Relaxed structures from a DFT study of the recoil ejection of Au from the surface of bare Au(100)

They can include metastable forms, forms that only their symmetry keeps from distorting, and reference structures, such as a clean host or a free molecule. Many lattices were held, and may come from another functional. Learned potentials proposed many of the starting structures, and made any amorphous part.

A slab (80 Au atoms), relaxed in r2SCAN with the first 32 atoms held:
80
Lattice="11.5975 0 0 0 11.5975 0 0 0 22.2" pbc="T T F"
Au 1.45 1.45 2
Au 4.349 1.45 2
Au 7.248 1.45 2
Au 10.148 1.45 2
Au 1.45 4.349 2
Au 4.349 4.349 2
Au 7.248 4.349 2
Au 10.148 4.349 2
Au 1.45 7.248 2
Au 4.349 7.248 2
Au 7.248 7.248 2
Au 10.148 7.248 2
Au 1.45 10.148 2
Au 4.349 10.148 2
Au 7.248 10.148 2
Au 10.148 10.148 2
Au 0 0 4.05
Au 2.899 0 4.05
Au 5.799 0 4.05
Au 8.698 0 4.05
Au 0 2.899 4.05
Au 2.899 2.899 4.05
Au 5.799 2.899 4.05
Au 8.698 2.899 4.05
Au 0 5.799 4.05
Au 2.899 5.799 4.05
Au 5.799 5.799 4.05
Au 8.698 5.799 4.05
Au 0 8.698 4.05
Au 2.899 8.698 4.05
Au 5.799 8.698 4.05
Au 8.698 8.698 4.05
Au 1.45 1.449 6.104
Au 4.349 1.449 6.103
Au 7.25 1.449 6.104
Au 10.147 1.449 6.105
Au 1.45 4.349 6.104
Au 4.35 4.349 6.103
Au 7.248 4.349 6.104
Au 10.149 4.349 6.104
Au 1.45 7.248 6.105
Au 4.349 7.248 6.105
Au 7.249 7.248 6.105
Au 10.147 7.248 6.105
Au 1.449 10.147 6.105
Au 4.35 10.147 6.105
Au 7.249 10.147 6.106
Au 10.148 10.148 6.105
Au 0 -0.001 8.165
Au 2.899 -0.001 8.164
Au 5.799 -0.001 8.164
Au 8.699 0 8.166
Au 0 2.899 8.162
Au 2.9 2.898 8.163
Au 5.799 2.898 8.163
Au 8.698 2.899 8.164
Au 0 5.798 8.163
Au 2.9 5.796 8.164
Au 5.799 5.796 8.164
Au 8.699 5.797 8.164
Au 0.001 8.696 8.165
Au 2.9 8.697 8.165
Au 5.798 8.696 8.166
Au 8.698 8.697 8.165
Au 1.451 1.45 10.184
Au 4.349 1.449 10.184
Au 7.248 1.451 10.186
Au 10.149 1.452 10.185
Au 1.451 4.346 10.185
Au 4.349 4.344 10.186
Au 7.249 4.346 10.186
Au 10.149 4.348 10.186
Au 1.451 7.245 10.185
Au 4.349 7.244 10.185
Au 7.249 7.244 10.185
Au 10.148 7.245 10.185
Au 1.451 10.148 10.185
Au 4.347 10.148 10.185
Au 7.249 10.147 10.184
Au 10.147 10.145 10.185
